Simulation summary

DFT (r2SCAN) predicts that BaCuGe (P213) has a CIE L* of 75, a CIE a* of -3, a b* of 0.00 and a CIELAB chroma C* of 3. DFT (r2SCAN) predicts that HfTaSi2As2 (P4mm, No. 99) has a CIE L* of 73, a CIE a* of -1, a b* of -5 and a CIELAB chroma C* of 5. DFT (r2SCAN) predicts that Ca2GaGe (P21/m, No. 11) has a CIE L* of 73, a CIE a* of -1, a b* of 2 and a CIELAB chroma C* of 2. DFT (r2SCAN) gives La8Ag2Sn (C2/m, No. 12) a CIE L* of 84, a CIE a* of -1, a b* of 6 and a CIELAB chroma C* of 6. DFT (r2SCAN) gives Zr2CuAs (Amm2, No. 38) a CIE L* of 73, a CIE a* of 0.00, a b* of -1 and a CIELAB chroma C* of 1. DFT (r2SCAN) predicts that Pd3BiP (Imma, No. 74) has a CIE L* of 78, a CIE a* of -2, a b* of 0.00 and a CIELAB chroma C* of 2. DFT (r2SCAN) predicts that Ba2Pd4InSn3 (P-4m2, No. 115) has a CIE L* of 84, a CIE a* of -3, a b* of 23 and a CIELAB chroma C* of 23. DFT (r2SCAN) gives La4MgIn3 (I4/mmm, No. 139) a CIE L* of 81, a CIE a* of -3, a b* of 0.00 and a CIELAB chroma C* of 3. DFT (r2SCAN) predicts that La3Ir2In4 (P-6) has a CIE L* of 79, a CIE a* of -1, a b* of 3 and a CIELAB chroma C* of 3. DFT (r2SCAN) predicts that Hf2AlGe4 (P-4m2, No. 115) has a CIE L* of 78, a CIE a* of 2, a b* of 0.00 and a CIELAB chroma C* of 2. DFT (r2SCAN) predicts that Ti2Pt2Cu (P4/mbm, No. 127) has a CIE L* of 79, a CIE a* of -2, a b* of 7 and a CIELAB chroma C* of 7. DFT (r2SCAN) predicts that Ba6AgAu5 (Immm, No. 71) has a CIE L* of 65, a CIE a* of 2, a b* of -6 and a CIELAB chroma C* of 6. DFT (r2SCAN) predicts that SrPd2Ga3 (Cmcm, No. 63) has a CIE L* of 80, a CIE a* of -2, a b* of 4 and a CIELAB chroma C* of 5. DFT (r2SCAN) predicts that LaIr4In2Ge4 (I-42m, No. 121) has a CIE L* of 75, a CIE a* of -6, a b* of 0.00 and a CIELAB chroma C* of 6. DFT (r2SCAN) gives La2IrPd3Ga4 (P-4m2, No. 115) a CIE L* of 80, a CIE a* of -3, a b* of 9 and a CIELAB chroma C* of 10. DFT (r2SCAN) predicts that ScTiIr (P-62m) has a CIE L* of 73, a CIE a* of 2, a b* of -2 and a CIELAB chroma C* of 3.